Calculated properties

| Crystal | System | Method | Remark | ²⁷Al Fermi contact coupling A_iso [MHz] | Axial hyperfine coupling constant b of ²⁷Al with A∥ = a + 2b [MHz] |
|---|---|---|---|---|---|
| α-alumina | W_{i} defect, charge +1, spin 1/2, about Ci symmetry, nucleus: Al with 6 O at 1.83 to 1.98 Å, 3.69 Å from the atom with the most spin, mean of 2 alike | DD-PBE0 on HSE06 geometries | the isotropic part lacks core polarization | 3.31 | 0.55 |